Crystal  System  Theory  Remark  Result
amorphous SiO2 with 4.1 × 10¹⁴ F atoms/cm²  reaction MoOCl4 → MoOCl3* + Cl* (opening one of the surface's Si-O bonds), cell footprint 1.45 nm²  rev-vdW-DF2//r2SCAN+rVV10  not checked against measurements; one patch of a glass that a learned potential made; the slab has a lower form  reaction energy from the separated reactants to the adsorbed products -0.35 eV
clean W(110) surface  reaction Mo(C6H6)2 → C12H11Mo* + H* (by C-H scission) at a full inhibitor layer of aniline (bound by aniline → C6H6N* + ½ H2; 2.7 per nm²), less one molecule per cell,, cell footprint 1.48 nm²  optB88-vdW//r2SCAN+rVV10  not checked against measurements; a spectator ligand has slipped on or left its metal; a structure isn't fully relaxed; other bonds change too  reaction energy from the separated reactants to the adsorbed products -2.33 eV
a-HfO2 with a surface OH coverage of 6.7 per nm²  reaction Hf(NMe2)4 → HfC8H24N4(H)* (in which the surface's O-H bond parts, with what it took from the surface in brackets; Hf(NMe2)4 = tetrakis(dimethylamido)hafnium) at a full inhibitor layer of butyl(dimethylamino)dimethylsilane (bound by SiMe2(nBu)(NMe2) + H* → SiC6H15* + C2H7N; 2.5 per nm²), cell footprint 1.19 nm²  rev-vdW-DF2//r2SCAN+rVV10  not checked against measurements; a product has no bond to the surface, and might desorb; one patch of a glass that a learned potential made  reaction energy from the separated reactants to the adsorbed products 0.01 eV
a-WO3 surface (4.1 OH nm⁻²) representing the native oxide of tungsten  reaction O-H* + MoO2Cl2 → O-MoO2Cl* + HCl at a full inhibitor layer of 3-hexyne (bound by hexyne + H* → C6H11*; 2.7 per nm²), less one molecule per cell,, cell footprint 1.46 nm²  rev-vdW-DF2//r2SCAN+rVV10  not checked against measurements; one patch of a glass that a learned potential made  reaction energy from the separated reactants to the adsorbed products 0.02 eV; reaction energy between isolated reactants and isolated products 0.32 eV
clean Mo(110) surface  reaction C8H20NSi* + H2 → SiMe2(nBu)(NMe2) + H* at a full inhibitor layer of butyl(dimethylamino)dimethylsilane (bound by SiMe2(nBu)(NMe2) → SiC8H20N* + ½ H2; 2.0 per nm²), cell footprint 1.54 nm²  r2SCAN+rVV10  this method missed its lab check on layers' densities and losses  reaction energy from the separated reactants to the adsorbed products -0.59 eV; reaction energy between isolated reactants and isolated products 0.58 eV; product desorption energy 1.18 eV
clean Cu(111) surface  reaction AlHMe2 → AlMe2* + H* (AlHMe2 = hydridodimethylaluminium) at a full inhibitor layer of aniline (bound by aniline → C6H6N* + ½ H2; 5.4 per nm²), less one molecule per cell,, cell footprint 1.48 nm²  r2SCAN+rVV10  not checked against measurements  reaction energy from the separated reactants to the adsorbed products -1.31 eV
amorphous TiO2 with 4.1 OH per nm², carrying the product of O-H* + Mo(cht)(CO)3 → O-Mo(CO)3(cht·H)*  reaction Mo(CO)3(cht·H)* + H2 → MoH(CO)3(cht·H)* + H* (with that H on an atom that held the fragment), 1.46 nm² cell  HSE06-D3(BJ)//r2SCAN+rVV10  not checked against measurements; one patch of a glass that a learned potential made  reaction energy from the separated reactants to the adsorbed products 0.02 eV
a-Al2O3 with a surface OH coverage of 7.2 per nm²  reaction [C2H3O2]* + MoO2(acac)2 → acac* + [C2H3O2]MoO2(acac)* (MoO2(acac)2 = bis(acetylacetonato)dioxomolybdenum) at a full inhibitor layer of acetic acid (bound by AcOH + OH* → C2H3O2* + H2O; 5.4 per nm²), cell footprint 1.11 nm²  rev-vdW-DF2//r2SCAN+rVV10  not checked against measurements; one patch of a glass that a learned potential made; the reference layer relaxed to a lower form; the slab has a lower form  reaction energy from the separated reactants to the adsorbed products 0.62 eV
Si(100)-(2×1), with one NH2 and one H on each dimer, and every NH2 on the same side of the row  reaction N-H* + MoOCl4 → N-MoOCl3* + HCl, 1.18 nm² cell  r2SCAN+rVV10  not checked against measurements  reaction energy between isolated reactants and isolated products -0.36 eV
bare Ru(0001)  reaction HfCl4 → HfCl3* + Cl* at a full inhibitor layer of 1-hexene (bound by BuCHCH2 → C6H11* + ½ H2; 4.4 per nm²), 1.57 nm² cell  optB88-vdW//r2SCAN+rVV10  not checked against measurements; the inhibitors move aside, over an unknown barrier  reaction energy from the separated reactants to the adsorbed products -0.28 eV
clean Co(0001) surface  reaction MoCl5 → MoCl4* + Cl* at a full inhibitor layer of ethanol (bound by EtOH → C2H5O* + ½ H2; 5.4 per nm²), cell footprint 1.47 nm²  optB88-vdW//r2SCAN+rVV10  not checked against measurements; a product has no bond to the surface, and might desorb  reaction energy from the separated reactants to the adsorbed products -1.59 eV
a-Si3N4 with 4.3 NH2/nm² and 4.3 NH/nm²  reaction [C6H5O]* + Hf(NMe2)4 → NMe2* + [C6H5O]Hf(NMe2)3 (Hf(NMe2)4 = tetrakis(dimethylamido)hafnium) at a full inhibitor layer of phenol (bound by phenol → C6H5O* + H*; 1.7 per nm²), cell footprint 1.16 nm²  rev-vdW-DF2//r2SCAN+rVV10  not checked against measurements; its edge-sharing tetrahedra may be unusually reactive; one patch of a glass that a learned potential made; the slab has a lower form  reaction energy from the separated reactants to the adsorbed products -0.77 eV; reaction energy between isolated reactants and isolated products -0.13 eV